{"compound": "TiPtHg", "space_group": "P4/nmm, no. 129", "method": "DFT-LDA", "density of states within about 0.2 eV of the Fermi level [states/eV per atom]": 0.918}
{"compound": "RhSn", "space_group": "P63/mmc", "method": "SCAN", "density of states within about 0.2 eV of the Fermi level [states/eV per atom]": 0.363, "mean Fermi velocity [10⁵ m/s]": 8.008}
{"compound": "Ni2AgCuIn2", "space_group": "P3m1, no. 156", "system": "-1% biaxial strain in the (11-20) plane", "method": "EV93", "density of states within about 0.2 eV of the Fermi level [states/eV per atom]": 0.471}
{"compound": "Zn4TeSe3", "space_group": "Pm-3m, no. 221", "method": "rMGGAC", "density of states within about 0.2 eV of the Fermi level [states/eV per atom]": 0.263}